We ran r2SCAN on InZn₂RuBa in P4/mmm and found that its magnitude of the Zn quadrupole coupling constant is 31.8 MHz, its Zn NQR frequency ν_NQR (highest line) is 9.54 MHz, its EFG tensor eigenvalue Vzz for In is -31.4 ×10²¹ V/m², its EFG asymmetry parameter η at the In site is 0.00, its magnitude of the In quadrupole coupling constant is 586 MHz and its In NQR frequency ν_NQR (highest line) is 97.7 MHz.
When ZrTa8Nb2 in C2/m is calculated with r2SCAN, the density of states at the Fermi energy including spin-orbit interaction is 1.41 per eV per atom and the atomisation energy per atom including spin-orbit effects is 7.08 eV per atom.
We ran r2SCAN+rVV10 on B2 indium(II) telluride and found that its partial DOS of In 5s states at EF per eV and In atom is 0.20, its partial DOS of In 5p states at EF per eV and In atom is 0.094, its partial DOS of Te 5s states at EF per eV and Te atom is 0.015 and its partial DOS of Te 5p states at EF per eV and Te atom is 0.83.
When Ru₂Sr₆LiO₁₂ in C2/m is calculated with r2SCAN, the Ru 4d electron count per atom (filled states) is 5.5, the occupied Ru 4d band centre relative to EF is -4.56 eV, the O 2p electron count per atom (filled states) is 5.1 and the occupied O 2p band centre relative to EF is -2.34 eV.